spinel Mg2SiO4, neutral V(Mg), calculated in a cell of 28 atoms | PBEsol+D3 | total spin magnetic moment of the cell 2 μ_B | max. atomic spin moment m_s 0.275 μ_B
SnTiSe4 in C2/m | r²SCAN+rVV10 | average DOS within approximately ±0.2 eV of the Fermi level 0.284 states/eV per atom
ordered W0.5Mo0.5N in Pmm2 | PET-OMat-S (machine-learned potential) | Hill-averaged shear modulus G_H 133.5 GPa | VRH-averaged elastic modulus E 355.6 GPa
BaTiO3 in Pm, neutral Ba vacancy, 30-atom cell | DFT-PBEsol (remark: doubtful: the moment doesn't fit the electron count, so bands are partly filled on this k-mesh) | total spin magnetic moment of the cell 1.513 μ_B | max. atomic spin moment m_s 0.138 μ_B